Simulation summary

## the gas-phase ligand exchange ZrF4 + Al(CH3)3 → Zr(CH3)F3 + Al(CH3)2F
r2SCAN-D4//ωB97X-D3(BJ) results
remark: not checked against measurements
reaction enthalpy at 298 K: 18.5 kJ/mol

## gas-phase reaction Al(N(CH3)2)(C2H5)2 → Al(C2H5)2 + N(CH3)2
ωB97M(2)//PBE0-D3(BJ) results
remark: not checked against measurements
reaction enthalpy at 298 K: 401.4 kJ/mol